DFT results

| formula | space group | case | method | result |
|---|---|---|---|---|
| Pb₂Al₃O₆ | C2/c, #15 | - | r²SCAN | volume 13.6 Å³ per atom |
| Zr3Ru2OsB3 | P2/m | (10-1) surface | r²SCAN | surface energy 3.11 J/m² |
| Ti₂Fe₄AlSiH | Pmmm, #47 | (011) facet, without spin polarization | r²SCAN | surface energy 3.00 J/m² |
| La₃AsSe₃ | R3c, #161 | (011̄2) facet | r2SCAN+rVV10 | surface energy 0.94 J/m² |